DFT results

* CuAlGaO4 (space group No. 74): SOGGA (remark: doubtful: the cell and its end members may not have kept one structure) energy relative to the composition-weighted average of CuAl2O4 and CuGa2O4 in their Fd-3m forms 4.672 meV atom⁻¹